DFT results

Compound & System & Theory & Remark & Cation interlayer relaxation Δd_1,2 vs. bulk (counted from the surface inward, top and bottom averaged) [%] & Cation interlayer relaxation Δd_2,3 vs. bulk (counted from the surface inward, top and bottom averaged) [%] \\
\hline
unsupported 5-cation-layer HfO2 (101) slab cleaved from the tetragonal P42/nmc phase & indices for (a, b, c) = (3.6, 3.6, 5.2) Å, 5 H2O(ads) per 45 Å² on each side & r2SCAN+rVV10 & not checked against measurements; it may have no barrier to the lower form; only metastable & 1.5 & 0.8 \\
unsupported (0001)-oriented slab of 4 cation layers from the P-3m1 hexagonal polymorph of La2O3 & indexed with a = 3.9 Å, b = 3.9 Å, c = 6.1 Å, (2×2) slab, each surface with 5 adsorbed HF per 53 Å² & r2SCAN+rVV10 & not checked against measurements; the film left that phase as it relaxed, and what it became depends on the search; the phase may yet survive in DFT & 22.4 & 1.3 \\